Calculated properties

- ordered K0.8Na0.2Cl (I4/mmm, No. 139), P = 4 GPa: r²SCAN+rVV10 (remark: doubtful: it includes the strain energy of another functional's geometry) enthalpy relative to the I4/m structure 9.950 meV/atom